| formula | symmetry | case | functional | remark | ΔE_f [eV] |
|---|---|---|---|---|---|
| ZrHf2SiC4 | P3m1, No. 156 | neutral Hf vacancy (VHf) (site 2 of 2), 32-atom host supercell, chemical potentials taken from the elemental phases | PBEsol | - | 8.44 |
| Ge3Si2C | P3m1, No. 156 | neutral Ge-on-C antisite defect (GeC), 54-atom host supercell, chemical potentials taken from the elemental phases | r2SCAN | - | -2.23 |
| Nb2TiSb | P42/mmc, No. 131 | neutral Sb-on-Ti antisite defect (SbTi), 32-atom host supercell, chemical potentials taken from the elemental phases | r2SCAN+SOC | doubtful: it includes the strain energy of another functional's geometry | 1.04 |
| W3TaS7Se | Pm, No. 6 | neutral Se-on-S antisite defect (SeS) (site 2 of 7), 24-atom host supercell, chemical potentials taken from the elemental phases | r2SCAN+SOC | doubtful: it includes the strain energy of another functional's geometry | 0.48 |
| Sb2SeTe2 | P-1, No. 2 | neutral Sb-on-Te antisite defect (SbTe) (site 1 of 3), 30-atom host supercell, chemical potentials taken from the elemental phases | PBEsol | doubtful: it includes the strain energy of another functional's geometry | 0.81 |
| Sc3GeN2 | P63/mmc, No. 194 | neutral Sc vacancy (VSc) (6-fold site), 36-atom host supercell, chemical potentials taken from the elemental phases | PET-OMat-S (machine-learned potential) | - | 4.46 |
| Pd6ScLa | P4/mmm, No. 123 | neutral Sc vacancy (VSc), 32-atom host supercell, chemical potentials taken from the elemental phases | r2SCAN-L | doubtful: it includes the strain energy of another functional's geometry | 4.59 |
| CoMnCrSi | F-43m, No. 216 | neutral Mn-on-Si antisite defect (MnSi), 32-atom host supercell, chemical potentials taken from the elemental phases | SevenNet-l3i5 (machine-learned potential) | - | 1.64 |
| Al9Hf2Sc | P4/mmm, No. 123 | neutral interstitial B (B_i), 24-atom host supercell, chemical potentials taken from the elemental phases | PET-OMAD-S (machine-learned potential) | - | 1.30 |
| AlAuNb | P63/mmc, No. 194 | neutral Nb vacancy (VNb), 36-atom host supercell, chemical potentials taken from the elemental phases | r2SCAN | - | 0.93 |
| Ni2La2GeSi | P-6m2, No. 187 | neutral Ge vacancy (VGe), 24-atom host supercell, chemical potentials taken from the elemental phases | MS1 | doubtful: it includes the strain energy of another functional's geometry | 2.77 |
| MnFr2Cl4 | I4/mmm, No. 139 | neutral Cl vacancy (VCl) (next to 1 Mn), 28-atom host supercell, chemical potentials taken from the elemental phases | HSE06 | - | 4.39 |